{"compound": "TeMoO6", "space_group": "P4/mmm, #123", "system": "in the WMoO6 lattice", "method": "PBEsol", "mean distance to the nearest neighbour [Å]": 1.895, "mean distance from the Te site to its 6 nearest neighbours [Å]": 1.904}
{"compound": "ordered Ga1.5Al0.5O3", "space_group": "R32, #155", "system": "in the In3AlO6 lattice", "method": "PBEsol", "mean distance to the nearest neighbour [Å]": 2.056, "mean distance from the Ga site to its 6 nearest neighbours [Å]": 2.149}
{"compound": "MgZnAl4O8", "space_group": "F-43m", "system": "-3% uniaxial strain along [001], other dimensions held", "method": "PBE", "mean distance to the nearest neighbour [Å]": 1.908, "shortest distance from Mg to its first shell of neighbours [Å]": 1.938, "longest distance from Mg to its first shell of neighbours [Å]": 1.938}
{"compound": "InGaSeTe", "system": "sheet, +2.4% biaxial strain in its plane", "method": "PBEsol", "mean distance to the nearest neighbour [Å]": 2.640, "height between the outermost atoms [Å]": 5.104, "shortest distance from In to its first shell of neighbours [Å]": 2.607, "longest distance from In to its first shell of neighbours [Å]": 2.796}
{"compound": "ordered K0.5Li0.5TaO3", "space_group": "Pmm2, #25", "system": "uniaxially strained by +1.6% along [010], zero transverse strain", "method": "PBE", "mean distance to the nearest neighbour [Å]": 2.042, "shortest distance from Ta to its first shell of neighbours [Å]": 1.882, "longest distance from Ta to its first shell of neighbours [Å]": 2.160}
{"compound": "Na2Zn2CSe", "space_group": "P4mm, #99", "system": "uniaxially strained by +3% along [110], zero transverse strain", "method": "PBEsol", "mean distance to the nearest neighbour [Å]": 2.446, "shortest distance from Se to its first shell of neighbours [Å]": 2.792, "longest distance from Se to its first shell of neighbours [Å]": 2.871}
{"compound": "Bi3Sb2Te5", "space_group": "R-3m, #166", "system": "uniaxially strained by +2% along [0001], zero transverse strain", "method": "PBEsol", "mean distance to the nearest neighbour [Å]": 3.172, "shortest distance from Te to its first shell of neighbours [Å]": 3.134, "longest distance from Te to its first shell of neighbours [Å]": 3.229}
{"compound": "ceria (CeO2)", "space_group": "Fm-3m, #225", "system": "+2% biaxial strain in (111), no Poisson relaxation", "method": "PBEsol", "mean distance to the nearest neighbour [Å]": 2.339, "shortest distance from Ce to its first shell of neighbours [Å]": 2.339, "longest distance from Ce to its first shell of neighbours [Å]": 2.378}
{"compound": "Pd5CdAs", "space_group": "P4/mmm, #123", "system": "uniaxially strained by -2.25% along [001], zero transverse strain", "method": "PBE", "mean distance to the nearest neighbour [Å]": 2.597, "shortest distance from Pd to its first shell of neighbours [Å]": 2.495, "longest distance from Pd to its first shell of neighbours [Å]": 2.864}
{"compound": "NiCuAl2", "space_group": "P4/mmm", "system": "+3% uniaxial strain along [001], other dimensions held", "method": "PBEsol", "mean distance to the nearest neighbour [Å]": 2.519, "shortest distance from Cu to its first shell of neighbours [Å]": 2.588, "longest distance from Cu to its first shell of neighbours [Å]": 3.032}
{"compound": "ordered SnSe0.75S1.25", "space_group": "Cm, #8", "system": "+2.25% biaxial strain in (001), no Poisson relaxation", "method": "PBE+D3(BJ)", "mean distance to the nearest neighbour [Å]": 2.648, "shortest distance from Sn to its first shell of neighbours [Å]": 2.618, "longest distance from Sn to its first shell of neighbours [Å]": 2.733}
{"compound": "TiTaO4", "space_group": "Cmmm", "system": "on the lattice of TiVO4", "method": "PBE", "mean distance to the nearest neighbour [Å]": 1.936, "mean distance from the Ta site to its 6 nearest neighbours [Å]": 1.984}
{"compound": "Hg3Sb2", "space_group": "Pn-3m, #224", "system": "in the Cd3Sb2 lattice", "method": "r2SCAN", "mean distance to the nearest neighbour [Å]": 2.929, "mean distance from the Hg site to its 4 nearest neighbours [Å]": 2.929}
{"compound": "Ru5Si3", "space_group": "Pbam, #55", "system": "+1.6% biaxial strain in (001), no Poisson relaxation", "method": "PBEsol", "mean distance to the nearest neighbour [Å]": 2.437, "shortest distance from Si to its first shell of neighbours [Å]": 2.397, "longest distance from Si to its first shell of neighbours [Å]": 3.149}
{"compound": "AlCoNi", "space_group": "P3m1", "system": "on the lattice of FeCoNi", "method": "PBE", "mean distance to the nearest neighbour [Å]": 2.426, "mean distance from the Al site to its 8 nearest neighbours [Å]": 2.436}
{"compound": "Ag2Pb3", "space_group": "P-3m1, #164", "system": "in the Ag2Sn3 lattice", "method": "PBE", "mean distance to the nearest neighbour [Å]": 2.939, "mean distance from the Pb site to its first shell of neighbours [Å]": 3.222}
{"compound": "ordered In0.75Ga0.25Se0.75S0.25", "space_group": "P3m1, #156", "system": "strained +2.25% in shear between [1-100] and [0001]", "method": "r²SCAN+D3(BJ)", "mean distance to the nearest neighbour [Å]": 2.568, "shortest distance from In to its first shell of neighbours [Å]": 2.533, "longest distance from In to its first shell of neighbours [Å]": 2.786}
{"compound": "SbVS4", "space_group": "P3m1, #156", "system": "-3% biaxial strain in (0001), no Poisson relaxation", "method": "PBE+D3(BJ)", "mean distance to the nearest neighbour [Å]": 2.470, "shortest distance from Sb to its first shell of neighbours [Å]": 2.561, "longest distance from Sb to its first shell of neighbours [Å]": 2.562}
{"compound": "Zr2Fe4SnC", "space_group": "P4/mmm", "system": "on the lattice of Ti2Fe4SnC", "method": "PBEsol", "mean distance to the nearest neighbour [Å]": 2.424, "mean distance from the Zr site to its first shell of neighbours [Å]": 2.565}
{"compound": "ordered Ta0.25Nb0.75P", "space_group": "Pm, #6", "system": "uniaxially strained by +1% along [001], zero transverse strain", "method": "PBE", "mean distance to the nearest neighbour [Å]": 2.456, "shortest distance from Ta to its first shell of neighbours [Å]": 2.406, "longest distance from Ta to its first shell of neighbours [Å]": 2.654}
{"compound": "zinc metagermanate", "space_group": "R3m, #160", "system": "in the ZnSiO3 lattice", "method": "r²SCAN+D3(BJ)", "mean distance to the nearest neighbour [Å]": 1.867, "mean distance from the Ge site to its 6 nearest neighbours [Å]": 1.918}
{"compound": "Ag2CdSn", "space_group": "P3m1, #156", "system": "+3% biaxial strain in (10-10), no Poisson relaxation", "method": "PBE", "mean distance to the nearest neighbour [Å]": 2.991, "shortest distance from Sn to its first shell of neighbours [Å]": 3.130, "longest distance from Sn to its first shell of neighbours [Å]": 3.499}
{"compound": "β-bismuth trifluoride", "system": "-4.5% biaxial strain in (001), no Poisson relaxation", "method": "PBE", "mean distance to the nearest neighbour [Å]": 2.261, "shortest distance from F to its first shell of neighbours [Å]": 2.226, "longest distance from F to its first shell of neighbours [Å]": 2.914}
{"compound": "ordered CdS0.8Se0.2", "space_group": "R3m, #160", "system": "+1.6% biaxial strain in (10-10), no Poisson relaxation", "method": "PBEsol", "mean distance to the nearest neighbour [Å]": 2.562, "shortest distance from Se to its first shell of neighbours [Å]": 2.624, "longest distance from Se to its first shell of neighbours [Å]": 2.665}